Compound  System  Theory  Remark  Result
dried a-SiO₂ with strained, exposed Si atoms and 1.4 free OH groups per nm²  surface Si atom (bonded to 4 O, and to N of the adsorbate; 1.4 Å below the adsorbate-free surface's top heavy atom) beside intact adsorbed SiH(NMe2)3, at a coverage of 0.69/nm²  r2SCAN ΔSCF on r2SCAN+rVV10 geometries  its lab check passed, but had no case like this; one small patch, and a learned potential made the glass; the surface is metastable, as it has a lower form; at best metastable, as a reacted form is lower  Si 2p3/2 core ionization energy (relative to the vacuum level of the surface with no adsorbate, calibrated using one experimental peak) 109.12 eV; Si 2p3/2 core-level shift with respect to the substrate line 0.31 eV; initial-state part of BE(Si 2p3/2) − BE(substrate Si 2p3/2) 0.75 eV; relaxation contribution to the Si 2p3/2 chemical shift with respect to the substrate peak -0.44 eV
pristine p(2×2)-reconstructed Si(100) with buckled dimers  surface Si atom (bonded to 3 Si, and to C of the adsorbate; 0.3 Å below the adsorbate-free surface's top heavy atom) beside intact adsorbed Pt(MeCp)Me3, at a coverage of 0.85/nm²  PBEsol ΔSCF on r2SCAN+rVV10 geometries  its lab check passed, but had no case like this; partly dissociated, with a bond stretched by over 18%; at best metastable, as a reacted form is lower  Si 2p3/2 core ionization energy (relative to the vacuum level of the surface with no adsorbate, calibrated using one experimental peak) 104.53 eV; Si 2p3/2 core-level shift with respect to the substrate line 0.19 eV
bare β-Si3N4(0001)  surface Si atom (bonded to 3 N, and to C of the adsorbate; 0.2 Å below the adsorbate-free surface's top heavy atom) beside intact adsorbed Ru(EtCp)2, coverage 0.67 per nm²  HSE06 ΔSCF on r2SCAN+rVV10 geometries  its lab check passed, but had no case like this; the surface is metastable, as it has a lower form; partly dissociated, with a bond stretched by over 18%  Si 2p3/2 core ionization energy (relative to the vacuum level of the surface with no adsorbate, calibrated using one experimental peak) 106.09 eV; Si 2p3/2 core-level shift with respect to the substrate line -0.73 eV
Si₀.₅Ge₀.₅(100) with all dimers as OH–Si–Ge–H, alternating in orientation along the row  surface Si atom (bonded to O, Si and Ge, and to C of the adsorbate; 1.5 Å below the adsorbate-free surface's top heavy atom) beside reacted CO (inserted into a surface Ge-Si bond), at a coverage of 0.82/nm²  HSE06 ΔSCF on r2SCAN+rVV10 geometries  one random arrangement of the alloy; other products may be lower  Si 2p3/2 core ionization energy (relative to the vacuum level of the surface with no adsorbate, calibrated using one experimental peak) 104.58 eV; Si 2p3/2 core-level shift with respect to the substrate line 0.85 eV